First-principles data

| crystal | case | functional | remark | built-in bias V$_{bi}$ (TE minus BE electron barrier, D = 0) [V] |
|---|---|---|---|---|
| MFM capacitor at 0 V (ferroelectric: tetragonal P4mm BaTiO$_{3}$ (001), both electrodes: Pt (001)) | 17 cation monolayers, BaO terminal planes, fcc Pt electrodes at the film's in-plane lattice, atomically sharp monodomain model, top-interface terminating cations all swapped for Sr | TASK on r²SCAN+rVV10 geometries | not checked against measurements; such voltages were far off in lab checks, mostly with the wrong sign | -0.19 |